Computed values

ωB97M-V//ωB97X-D3(BJ) gives the exit-channel complex of the gas-phase Co(CH₂CHCH₂)(CO)₃ + Al(C₂H₅)₃ → Co(C₂H₅)(CO)₃ + Al(CH₂CHCH₂)(C₂H₅)₂ ligand exchange (singlet) (remark: not checked against measurements) an enthalpy change from the free reactants at 298 K of 21.9 kJ mol⁻¹.

r2SCAN-D4//ωB97X-D3(BJ) gives a reaction intermediate of Ta(CH₃)₂Cl₃ + Al(CH₃)₃ → Ta(CH₃)₃Cl₂ + Al(CH₃)₂Cl (ligand exchange, gas phase) (singlet, with both the old and the new bonds) (remark: not checked against measurements) an enthalpy change from the free reactants at 298 K of -32.2 kJ mol⁻¹.

r2SCAN-D4//ωB97X-D3(BJ) predicts that an intermediate of the gas-phase ligand exchange ScCp2Cl + Zn(C2H5)2 → Sc(C2H5)Cp2 + Zn(C2H5)Cl (singlet, with both the old and the new bonds, off the path) (remark: not checked against measurements) has an enthalpy change from the free reactants at 298 K of -77.0 kJ mol⁻¹.

PBE0-D3(BJ)//ωB97X-D3(BJ) predicts that the AlH(CH₃)₂·HN(CH₃)₂ reactant complex preceding gas-phase protolysis to AlH(N(CH₃)₂)(CH₃) + CH₄ (singlet) (remark: not checked against measurements) has an enthalpy change from the free reactants at 298 K of -121.5 kJ mol⁻¹.

ωB97M-V//ωB97X-D3(BJ) predicts that the exit-channel complex of the gas-phase Ta(CH₃)F₄ + Al(CH₃)₃ → Ta(CH₃)₂F₃ + Al(CH₃)₂F ligand exchange (singlet) (remark: not checked against measurements) has an enthalpy change from the free reactants at 298 K of -124.2 kJ mol⁻¹.

r2SCAN-D4//ωB97X-D3(BJ) gives an intermediate in the gas-phase protonolysis reaction Ta(NH₂)I₄ + NH₃ → Ta(NH₂)₂I₃ + HI (singlet, whose only reacting bonds are the old H-N and the new Ta-N) (remark: not checked against measurements) an enthalpy change from the free reactants at 298 K of -16.4 kJ mol⁻¹.

ωB97M-V//ωB97X-D3(BJ) gives the gas-phase TiH₂I₂···AlH₃ adduct formed prior to ligand exchange to TiH₃I and AlH₂I (singlet) (remark: not checked against measurements) an enthalpy change from the free reactants at 298 K of -168.9 kJ mol⁻¹.

PW6B95-D3(BJ)//ωB97X-D3(BJ) predicts that the reactant complex of the gas-phase abstraction Mo((CH3)3CN)2(N(CH3)2)2 + OH → Mo(CH3C(CH2)(CH3)N)((CH3)3CN)(N(CH3)2)2 + H2O (doublet) (remark: not checked against measurements) has an enthalpy change from the free reactants at 298 K of -154.9 kJ mol⁻¹.

PBE0-D3(BJ)//ωB97X-D3(BJ) gives the reactant complex of the gas-phase silylation ScCp2Cl + Si2H6 → Sc(SiH3)Cp2 + SiH3Cl (singlet) (remark: not checked against measurements) an enthalpy change from the free reactants at 298 K of -31.3 kJ mol⁻¹.

PBE0-D3(BJ)//ωB97X-D3(BJ) gives the reactant complex of the gas-phase protolysis MoHCp2(OH) + H2O → MoCp2(OH)2 + H2 (singlet) (remark: not checked against measurements) an enthalpy change from the free reactants at 298 K of -44.6 kJ mol⁻¹.

ωB97M-V//ωB97X-D3(BJ) predicts that the reactant complex of the gas-phase oxidative addition NbHCp2 + N2H4 → NbH(NH2)2Cp2 (triplet) (remark: not checked against measurements) has an enthalpy change from the free reactants at 298 K of -19.8 kJ mol⁻¹.

PBE0-D3(BJ)//ωB97X-D3(BJ) gives the reactant complex of the gas-phase abstraction Ta((CH3)3CN)(N(CH3)2)3 + CH3 → Ta(CH3C(CH2)(CH3)N)(N(CH3)2)3 + CH4 (doublet) (remark: not checked against measurements) an enthalpy change from the free reactants at 298 K of -5.2 kJ mol⁻¹.

r2SCAN-D4//ωB97X-D3(BJ) predicts that the reactant complex of the gas-phase protolysis Nb(N(CH3)2)5 + CH3CH(CH3)OH → Nb(CH3CH(CH3)O)(N(CH3)2)4 + HN(CH3)2 (singlet) (remark: not checked against measurements) has an enthalpy change from the free reactants at 298 K of -27.1 kJ mol⁻¹.

PW6B95-D3(BJ)//ωB97X-D3(BJ) predicts that the pre-reaction complex of the gas-phase protolysis Ti(CH₃O)F₃ + CH₃OH → Ti(CH₃O)₂F₂ + HF (singlet) (remark: not checked against measurements) has an enthalpy change from the free reactants at 298 K of -46.9 kJ mol⁻¹.

ωB97M-V//ωB97X-D3(BJ) gives the reactant complex of the gas-phase ligand exchange CuCl + Si(CH3)3(N(CH3)2) → Cu(N(CH3)2) + SiCl(CH3)3 (singlet) (remark: not checked against measurements) an enthalpy change from the free reactants at 298 K of -167.7 kJ mol⁻¹.

ωB97M-V//ωB97X-D3(BJ) gives an intermediate in the mechanism of Ir(SiHCl₂)Cl₂ + HCl formation from IrCl₃ + SiH₂Cl₂ by vapor-phase silylation (triplet, whose only reacting bonds are the old Ir-Cl and the new Ir-Si) (remark: not checked against measurements; strong spin-orbit coupling is left out) an enthalpy change from the free reactants at 298 K of -91.9 kJ mol⁻¹.

ωB97M-V//ωB97X-D3(BJ) gives the product complex of the gas-phase ligand exchange Rh(hfac)(CO)2 + SiH2Cl2 → RhCl(CO)2 + SiH2ClOC(CF3)(CHC(CF3)(O)) (singlet; hfac: hexafluoroacetylacetonate) (remark: not checked against measurements) an enthalpy change from the free reactants at 298 K of 3.2 kJ mol⁻¹.

r2SCAN-D4//ωB97X-D3(BJ) predicts that an intermediate of the gas-phase reaction Ru(cyclo[CHCHCHCHN])(EtCp) + Si(OH)3(Si(OH)3) → Ru(cyclo[CHCHCHCHN])(Si(OH)3) + Si(OH)3(cyclo[C(CH2CH3)CHCHCHCH]) (singlet, whose only reacting bonds are the old Ru-C and the new Ru-Si; second reactant: a molecular model of an oxygen vacancy, which is an Si-Si bond; surface modeled: silica) (remark: not checked against measurements) has an enthalpy change from the free reactants at 298 K of -25.5 kJ mol⁻¹.

r2SCAN-D4//ωB97X-D3(BJ) predicts that the reactant complex of the gas-phase abstraction Ni(dmap)2 + CH3 → Ni(CH3N(CH3)CHCH(CH3)O)(dmap) + CH4 (doublet; dmap: 1-dimethylamino-2-propoxide) (remark: not checked against measurements) has an enthalpy change from the free reactants at 298 K of -9.5 kJ mol⁻¹.

ωB97M-V//ωB97X-D3(BJ) predicts that the exit-channel complex of the gas-phase AlH₂Cl + SiH₄ → AlH₃ + SiH₃Cl ligand exchange (singlet) (remark: not checked against measurements) has an enthalpy change from the free reactants at 298 K of 43.4 kJ mol⁻¹.

r2SCAN-D4//ωB97X-D3(BJ) predicts that the prereaction complex for the insertion BBr₃(g) + GeH₂(g) → BBr₂GeH₂Br(g) (singlet) (remark: not checked against measurements) has an enthalpy change from the free reactants at 298 K of -104.8 kJ mol⁻¹.

r2SCAN-D4//ωB97X-D3(BJ) predicts that the reactant complex of the gas-phase abstraction Al(CH3)3 + Br → Al(CH2)(CH3)2 + HBr (doublet) (remark: not checked against measurements) has an enthalpy change from the free reactants at 298 K of -156.7 kJ mol⁻¹.

PW6B95-D3(BJ)//ωB97X-D3(BJ) gives the pre-reaction complex of the gas-phase protolysis Ti(NH₂)Br₃ + NH₃ → Ti(NH₂)₂Br₂ + HBr (singlet) (remark: not checked against measurements) an enthalpy change from the free reactants at 298 K of -64.8 kJ mol⁻¹.

PBE0-D3(BJ)//ωB97X-D3(BJ) gives the product complex of the gas-phase protolysis Ni(EtCp)2 + HCl → Ni(EtCp)Cl + EtCpH (triplet; EtCpH: 1-ethylcyclopentadiene) (remark: not checked against measurements) an enthalpy change from the free reactants at 298 K of -38.3 kJ mol⁻¹.

r2SCAN-D4//ωB97X-D3(BJ) gives the pre-reaction complex of the gas-phase protolysis WO₂Cl₂ + CH₃SH → WO₂(CH₃S)Cl + HCl (singlet) (remark: not checked against measurements) an enthalpy change from the free reactants at 298 K of -44.9 kJ mol⁻¹.

ωB97M-V//ωB97X-D3(BJ) gives the reactant complex of the gas-phase oxidative addition MoI4 + H2O → MoH(OH)I4 (triplet) (remark: not checked against measurements) an enthalpy change from the free reactants at 298 K of -52.1 kJ mol⁻¹.

ωB97M-V//ωB97X-D3(BJ) predicts that an intermediate of the gas-phase ligand exchange Sc(acac)3 + BH3 → ScH(acac)2 + BH2OC(CH3)(CHC(CH3)(O)) (singlet, with both the old and the new bonds; acac: acetylacetonate) (remark: not checked against measurements) has an enthalpy change from the free reactants at 298 K of -88.9 kJ mol⁻¹.

ωB97M-V//ωB97X-D3(BJ) predicts that the reactant complex of the gas-phase abstraction Ru(MeCp)2 + H → Ru(cyclo[C(CH2)CHCHCHCH])(MeCp) + H2 (doublet) (remark: not checked against measurements) has an enthalpy change from the free reactants at 298 K of 2.2 kJ mol⁻¹.

PBE0-D3(BJ)//ωB97X-D3(BJ) gives the product complex of the gas-phase abstraction Ni(tmeda)Cl2 + OH → Ni(CH3N(CH2)CH2CH2N(CH3)CH3)Cl2 + H2O (doublet; tmeda: tetramethylethylenediamine) (remark: not checked against measurements; spin-contaminated) an enthalpy change from the free reactants at 298 K of -171.4 kJ mol⁻¹.

r2SCAN-D4//ωB97X-D3(BJ) (ωB97X-V for some structures) gives the exit-channel complex of the gas-phase WOF₄ + AlI₃ → WOF₃I + AlFI₂ ligand exchange (singlet) (remark: not checked against measurements) an enthalpy change from the free reactants at 298 K of -119.1 kJ mol⁻¹.

r2SCAN-D4//ωB97X-D3(BJ) predicts that the gas-phase PtHF₅···BH₃ adduct formed prior to ligand exchange to PtH₂F₄ and BH₂F (triplet) (remark: not checked against measurements; a species has a lower, rearranged form; strong spin-orbit coupling is left out) has an enthalpy change from the free reactants at 298 K of -274.1 kJ mol⁻¹.

PW6B95-D3(BJ)//ωB97X-D3(BJ) gives the gas-phase RhHCl₂···BH₃ adduct formed prior to ligand exchange to RhH₂Cl and BH₂Cl (triplet) (remark: not checked against measurements) an enthalpy change from the free reactants at 298 K of -86.0 kJ mol⁻¹.